1. *AlF<sub>2</sub> → *AlF + *F on the Al/Ir-terminated IrAl(110) facet: r²SCAN+rVV10//rev-vdW-DF2 (remark: the same calculation in rev-vdW-DF2 missed its lab check) transition-state energy relative to the adsorbed reactant 1.14 eV
2. MoCl(CO)3⁻(g) → Mo(CO)3⁻(g) + Cl(g): ωB97M-V//ωB97X-D3(BJ) (remark: not checked against measurements; unsure, as CCSD(T) disagrees) dissociation energy at 0 K 5.92 eV
3. a-SiO<sub>2</sub> with a surface OH coverage of 4.1 per nm², reaction [C2F3O2]* + Ru(EtCp)2 → EtCp* + [C2F3O2]Ru(EtCp) (Ru(EtCp)2 = bis(ethylcyclopentadienyl)ruthenium) at a full inhibitor layer of CF3COOH (bound by CF3COOH + OH* → C2O2F3* + H2O; 3.4 per nm²), slab cell with a surface area of 1.45 nm²: optB88-vdW//r²SCAN+rVV10 (remark: not checked against measurements; crowded by its periodic images; from a constrained structure, not a true saddle; one patch of a glass that a learned potential made; the slab has a lower form) activation barrier from the adsorbed state 3.15 eV
4. gaseous RuCl(OH), name: chloro(hydroxo)ruthenium: PBE0-D3(BJ)//ωB97X-D3(BJ) (remark: not checked against measurements) ionisation energy (vertical) 9.60 eV, first adiabatic ionization energy 9.09 eV, vertical electron affinity 1.79 eV, adiabatic electron affinity E<sub>ea</sub> 1.89 eV, anion VDE 2.00 eV
5. CoCl<sub>2</sub>(10-14), reaction CoI* + Cl* + HI(g) → CoI2* + HCl(g) at a top Co atom (originally bonded to 5 Cl), A = 1.49 nm² per surface cell: HSE06-D3(BJ)//r²SCAN+rVV10 (remark: not checked against measurements) ligand uptake energy (negative = exothermic) -0.23 eV
6. SiHOH* dissociation to SiOH* + H* at the (110) surface of molybdenum: rev-vdW-DF2 transition-state Si–H bond length for the bond being broken 1.83 angstrom, abs(ν<sub>imag</sub>) at the TS, rigid slab 243 cm^-1, q<sub>Bader</sub>(ads) at the TS -0.43 e, zero-point energy contribution to the forward activation barrier -0.05 eV
7. a-HfO<sub>2</sub> with a surface OH coverage of 6.7 per nm², reaction O-H* + HfCp2Cl2 → O-Hf(C5H5)Cl2* + CpH (HfCp2Cl2 = dichlorobis(cyclopentadienyl)hafnium) at a full inhibitor layer of bis(dimethylamino)dimethylsilane (bound by SiMe2(NMe2)2 + H* → SiC4H12N* + C2H7N; 1.7 per nm²), 1.19 nm² surface unit cell, gas-phase pressure of 10 Pa: transition-state theory on optB88-vdW//r²SCAN+rVV10 (remark: not checked against measurements; from a constrained structure, not a true saddle; includes a rearrangement of the surface; one patch of a glass that a learned potential made; with estimated vibrations) log10 of the net rate per site in s⁻¹ at 150 °C, ignoring competing reactions -22.1, log10 of the net rate per site in s⁻¹ at 250 °C, ignoring competing reactions -18.3, log10 of the net rate per site in s⁻¹ at 350 °C, ignoring competing reactions -15.7
8. amorphous Al<sub>2</sub>O<sub>3</sub> surface at a coverage of 7.2 OH per nm², surface Al atom (bonded to 5 O, and to O of the adsorbate; 1.9 Å below the adsorbate-free surface's top heavy atom) beside intact adsorbed EtCOOH, areal coverage of 0.90 per square nanometer: r²SCAN ΔSCF on r²SCAN+rVV10 geometries (remark: one small patch, and a learned potential made the glass; the surface is metastable, as it has a lower form; its calibration, in a metal, may not carry over) Al 2p3/2 XPS peak position on a binding-energy scale zeroed at the adsorbate-free surface's vacuum level and calibrated with one measured line 79.88 eV
9. an O vacancy near the interface of SiO2 on Si0.75Ge0.25(001) strained to Si, 0.1 Å into the amorphous SiO2 from interface 1, total charge 0, reaction: Si-Si + H2 → Si-H + H-Si: hybrid DFT (HSE06) (remark: one path at one site in one model; not checked against measurements) initial-state energy, E<sub>IS</sub>, with the lone neutral site and H<sub>2</sub> in the gas phase as the energy zero 0.33 eV, transition-state energy, E<sub>TS</sub>, with the bare neutral site and H<sub>2</sub> in the gas phase as the energy zero 2.47 eV, relative energy of the final state (zero: separated neutral site and H<sub>2</sub> gas molecule) -0.30 eV
10. dissociative electron attachment to gas-phase AlOCl yielding O⁻ and AlCl: ωB97M-V//ωB97X-D3(BJ) (remark: not checked against measurements) thermochemical threshold at 0 K 2.70 eV
11. reaction Ru(dmpd)* → Ru(CH3C(CH2)CHC(CH2)CH2)* + H* on Ru(10-15), dmpd: 2,4-dimethylpentadienyl: RPBE//rev-vdW-DF2 transition-state energy relative to the adsorbed reactant 0.79 eV
12. bond scission of adsorbed RuO<sub>3</sub>(OH) that gives RuO<sub>3</sub>* and OH* on the Al-terminated (100) surface of RuAl: RPBE//rev-vdW-DF2 (remark: this method puts whole depositions too far uphill) ΔE<sub>r</sub> (each adsorbed species calculated separately) 0.10 eV
13. intermediate complex in the ligand exchange MoO2I2 + AlCl3 → MoO2ClI + AlCl2I in the gas phase, singlet state, old and new bonds both present: ωB97X-D3(BJ) aluminum–iodine distance for the bond that the reaction forms 2.60 angstrom, Mayer bond index of the Al-I bond that the reaction creates 0.64
14. gaseous HfBr2, name: hafnium dibromide: PBE0-D3(BJ)//ωB97X-D3(BJ) (remark: not checked against measurements) ionisation energy (vertical) 7.94 eV, first adiabatic ionization energy 7.29 eV, vertical electron affinity 1.29 eV, adiabatic electron affinity E<sub>ea</sub> 1.35 eV, anion VDE 1.45 eV
15. cubic silver (Fm-3m), diffusion of interstitial F, at the top of the highest barrier on the 3D diffusion pathway, 4 Ag neighboring F: DFT (r2SCAN) minimum F-Ag distance 2.17 angstrom, F offset from the nearest ideal Ag position 1.68 angstrom, jump length of F 1.77 angstrom
16. entrance-channel complex of the gas-phase RhCl(CO)<sub>2</sub> + CH<sub>3</sub>CH<sub>2</sub>I → Rh(C<sub>2</sub>H<sub>5</sub>)ClI(CO)<sub>2</sub> oxidative addition, multiplicity = 1: ωB97X-D3(BJ) ΔS(298 K, 1 bar) relative to separated reactants -168.0 J/(mol K), Hirshfeld charge of the first reactant fragment -0.24 e